1. Sr2MgSbAs in Cmc21: DFT-r2SCAN average volume per atom 31.6 Å3/atom